DFT results

LAK ΔSCF on r²SCAN geometries run on am-InGaZnO4, O atom (of a hydroxyl; neighbours Zn at 1.91 Å (which has 3 O), In at 2.11 Å (6 O), Zn at 2.40 Å (5 O); H at 0.998 Å; 1.0 Å from the defect) at interstitial H (charge -1; as a hydroxyl; nearest metals Zn at 2.2 Å, Zn at 2.4 Å, In at 2.8 Å, Ga at 2.9 Å and Zn at 3.1 Å) (remark: a learned potential made the glass; metals trap two of the electrons, and in HSE06 such forms are almost never as stable as charge +1; includes a lasting rearrangement of the glass; without the cell's charged background, about 0.2 eV higher per unit of positive charge) finished: ΔBE(O 1s) relative to the O mean in the defect-free film = 0.77 eV
HSE06 ΔSCF on r²SCAN geometries run on alpha-quartz SiO2 (P3221), As on Si's site next to Ge on Si's site, charge +1, atom: Ge with 4 O at 1.72 to 1.80 Å, part of the defect (remark: such values missed their lab check) finished: Ge 2p core-level binding energy shift relative to substitutional Ge on the Si site in charge state 0 = 1.18 eV